L12 Zr$_3$Al(1 1 1) surface, 5.1-Å-thick slab
functional: PBEsol
density of electronic states g(E) within roughly 0.2 eV on either side of the Fermi level: 1.989 states/eV per atom

RuFe(1 1 0) surface (Pm$\bar{3}$m), 8.4-Å-thick slab
functional: PBE
density of electronic states g(E) within roughly 0.2 eV on either side of the Fermi level: 1.493 states/eV per atom
spin polarization near the Fermi level: -3.22 %
largest on-site spin moment: 2.822 Bohr magnetons

Ti$_3$Cu$_2$Al(0 1 0) surface (Pmmn), 4.2-Å-thick slab
functional: LDA
density of electronic states g(E) within roughly 0.2 eV on either side of the Fermi level: 1.210 states/eV per atom

tetragonal WSi2 (I4/mmm), (110) surface, 13.6 Å film
functional: r2SCAN
density of electronic states g(E) within roughly 0.2 eV on either side of the Fermi level: 0.386 states/eV per atom

Heusler ZrCu$_2$Al(1 1 0) surface (Fm$\bar{3}$m), 8.7-Å-thick slab
functional: PBEsol
density of electronic states g(E) within roughly 0.2 eV on either side of the Fermi level: 0.492 states/eV per atom

Na$_2$CuInP$_2$, slab model of the (001) surface, approximately 7 Å thick, with Hg on the outermost Na sites
functional: LDA
density of electronic states g(E) within roughly 0.2 eV on either side of the Fermi level: 0.500 states/eV per atom

TiSi(10$\bar{1}$0) surface (P6$_3$/mmc), 11.8-Å-thick slab
functional: r2SCAN
density of electronic states g(E) within roughly 0.2 eV on either side of the Fermi level: 0.435 states/eV per atom

LiNiOS(11$\bar{2}$0) surface (P3m1), 4.5-Å-thick slab
functional: PBE
density of electronic states g(E) within roughly 0.2 eV on either side of the Fermi level: 0.661 states/eV per atom